Calculated properties

the fluorine–sodium neutral-atom pair in isolation (lowest electronic state located, positive if the negative end points away from Na) was studied in scalar-relativistic r²SCAN, where its dipole moment (1.4 Å apart) equals 5.98 D and its dipole moment (1.5 Å apart) equals 6.36 D.
A surface Al atom (bonded to 6 Al, and to N of the adsorbate; 0.3 Å above the adsorbate-free surface's top heavy atom) beside intact adsorbed NH3 on Al(111) (clean surface) (adsorbed at a surface density of 0.91 × 10¹⁴ per cm²) was studied in r²SCAN+rVV10, where its bond length Al-Al equals 2.84 Å and its bond length Al-N (to the adsorbate) equals 2.09 Å.
An O atom (neighbours Ga at 1.86 Å (which has 4 O), Zn at 1.91 Å (4 O), Zn at 2.10 Å (5 O), Ga at 2.29 Å (5 O); 2.37 Å from the defect) at an O vacancy (charge +2; the missing O was bonded to 2 In, 1 Ga and 1 Zn; nearest metals Ga at 2.2 Å, Zn at 2.4 Å, In at 2.4 Å, In at 3.0 Å and Zn at 3.4 Å) in amorphous InGaZnO4 (1 eV broadening, energy scale calibrated to ZnO's measured peak) was studied in LAK with a full core hole on r²SCAN geometries (remark: not checked against measurements; a learned potential made the glass), where its peak cross-section of the O K-edge absorption (1st of 3 peaks) equals 1.13 Mb, its peak cross-section of the O K-edge absorption (2nd of 3 peaks) equals 0.61 Mb and its peak cross-section of the O K-edge absorption (3rd of 3 peaks) equals 0.64 Mb.
Within B2GP-PLYP-D3(BJ)//ωB97X-D3(BJ), dissociative electron ionisation of isolated Zr(NH2) (products: Zr, NH2⁺, 2 e⁻) (remark: not checked against measurements; a ground state's spin is unsure; spin-contaminated; an atom's spin-orbit lowering may be too small) is found to have a thermochemical threshold energy at 0 K of 15.01 eV.
Within CCSD(T)//ωB97X-D3(BJ), the dissociative (e,2e) ionization of gas-phase HfCl2(NH2) to NH2⁺ and neutral HfCl2 (remark: not checked against measurements; spin-contaminated) is found to have a thermochemical threshold energy at 0 K of 15.61 eV.
Within ωB97M-V//r²SCAN+rVV10, GaMe3 adsorbed on β-Si3N4(0001) with 6.0 F and 6.0 NH per nm² (intact molecule, surface coverage 0.67 nm^-2) (remark: not checked against measurements) is found to have an adsorption energy (negative if bound) of -0.57 eV.
Zr at the Σ11 (113)[1-10] symmetric tilt grain boundary of fcc Cu (one impurity atom per 0.85 nm²) was studied in RPBE (remark: only its sign in r2SCAN was checked against measurements), where its Rice-Wang change in the work of separation per solute atom (negative if embrittling) (solute at its most stable site on either fracture surface) equals 0.10 eV.
α-zirconium monosilicide (#62) (relaxed using the r2SCAN functional, b the shortest axis and a the longest) was studied in LAK, where its ballistic conductance per area (across the (001) plane) equals 0.224 ×10¹⁵ S/m², its ballistic conductance per area (across the (100) plane) equals 0.239 ×10¹⁵ S/m², its ballistic conductance per area (across the (010) plane) equals 0.246 ×10¹⁵ S/m², its ballistic conductance per area (across the (110) plane) equals 0.241 ×10¹⁵ S/m², its ballistic conductance per area (across the (101) plane) equals 0.236 ×10¹⁵ S/m² and its ballistic conductance per area (across the (011) plane) equals 0.244 ×10¹⁵ S/m².
Within HSE06 on r²SCAN geometries, an Ba atom dissolved interstitially in amorphous InGaZnO4 (q = +2 e, averaged over the simulation cells) (remark: not checked against measurements; a learned potential made the glass; a lower path may be missing) is found to have a barrier to migrate 10 Å from its lowest site of 4.26 eV.
Within r²SCAN+rVV10, an SnS-type monolayer of SnSe (in a form with the polar displacement turned along the zigzag axis, on the polar form's lattice) (remark: not checked against measurements) is found to have an energy relative to the polar form of 70.18 meV per 4-atom cell.
Within DFT-PBEsol, wurtzite Al0.75Sc0.25N with B on 12.5% of the cation sites (stress-free, one quasi-random Al30Sc12B6N48 cell, lowest unconstrained path found for polarization reversal in 48 formula units) (remark: not checked against measurements) is found to have a switching barrier of 38.4 meV per formula unit.
Within HSE06 ΔSCF on r²SCAN+rVV10 geometries, a C atom (in CF2; bonded to 2 F, and to Si and Ge of the surface) of reacted CF2 (inserted into a surface Ge-Si bond) on Si0.5Ge0.5(100)-2×1 with 1 ML of H (one on every dimer atom) (adsorbed at a surface density of 0.82 × 10¹⁴ per cm²) (remark: not checked against measurements; one random arrangement of the alloy; other products may be lower) is found to have a core-level C 1s binding-energy shift (relative to C bonded to 2 F in gaseous CF2) of -6.33 eV.
Within HSE06 on r²SCAN+rVV10 geometries, non-polar orthorhombic (Pbcn) HfO2 with Y on 6.25% of the cation sites and compensating vacancies on 1.56% of the O sites, with the dopants filling adjacent cation planes in turn, normal to the polar phase's b axis (stress-free, Hf30Y2O63 cell) (remark: not checked against measurements) is found to have an energy relative to the polar Pca21 phase of 22.4 meV per formula unit.
BaAlGe (#187) (r2SCAN lattice parameters and atomic positions) was studied in LAK + Boltzmann transport with a constant mean free path (remark: not checked against measurements; the lattice has imaginary phonons at 295 K in one or more functionals), where its transverse orbital magnetoresistance Δρ/ρ (averaged over three axes, with field times mean free path at 100 T nm) equals 0.50 %, its transverse orbital magnetoresistance Δρ/ρ (averaged over three axes, with field times mean free path at 1000 T nm) equals 28 %, its longitudinal orbital magnetoresistance Δρ/ρ (averaged over three axes, with field times mean free path at 100 T nm) equals 0.23 % and its longitudinal orbital magnetoresistance Δρ/ρ (averaged over three axes, with field times mean free path at 1000 T nm) equals 11 %.
a theta-Al2O3 (100) slab model (space group C2/m, 6 cation layers, no substrate) (indexed on a 11.8 × 2.9 × 5.6 Å cell, 2×1 cell, with 2 × (O replaced by NH) on each face per 33 Å² cell) was studied in r²SCAN+rVV10 (remark: not checked against measurements), where its spacing between cation layers 1 and 2 (counted from the surface, mean of both faces) equals 2.848 Å, its spacing between cation layers 2 and 3 (counted from the surface, mean of both faces) equals 2.853 Å and its spacing between cation layers 3 and 4 (counted from the surface, mean of both faces) equals 2.842 Å.
Y-doped wurtzite AlN with Y on 41.7% of cation sites (no applied stress, one SQS realization with cell contents Al28Y20N48) was studied in DFT (LDA) (remark: not checked against measurements), where its lattice constant a equals 3.391 Å and its lattice constant c equals 5.136 Å.